{"compound": "perfect crystal of fluorite NiSi2", "system": "stretched perpendicular to the (111) plane at 0 K, zero lateral and shear strain, smallest unit cell, which cannot slip, positive values tensile", "method": "r²SCAN", "normal stress at 18% strain [GPa]": 23.2, "normal stress at 21% strain [GPa]": 24.4, "normal stress at 24% strain [GPa]": 25.6, "normal stress at 27% strain [GPa]": 26.6, "normal stress at 30% strain [GPa]": 27.5, "normal stress at 33% strain [GPa]": 28.3}
{"compound": "interstitial O at the Σ5 (310)[001] symmetric tilt grain boundary in fcc Cu", "system": "GB coverage of one O atom per 0.20 nm², uniaxial strain along the GB normal at 0 K with no lateral strain, 40-site bicrystal supercell, shortest dimension 3.6 Å, 12 Å between GBs, zero strain at the solute-free bicrystal length, positive in tension", "method": "RPBE", "normal stress at 14.25% strain [GPa]": 7.3, "normal stress at 15% strain [GPa]": 7.0, "normal stress at 18% strain [GPa]": 7.4}